Within r2SCAN, Sc4IrCo2 (R-3m) is found to have a volume of 17 Å3/atom.